compound	symmetry	case	method	result
TiF<sub>2</sub>	Fm-3m, no. 225	-	DFT (r2SCAN)	largest single-site spin moment (m<sub>max</sub>) 1.769 μB
Ba3GeO5	P-43m	In substituting for Ge, 1 in 4	hybrid DFT (HSE06)	calculated energy gap between occupied and unoccupied states 0.000 eV; net spin magnetic moment per cell 1 μB; largest single-site spin moment (m<sub>max</sub>) 0.211 μB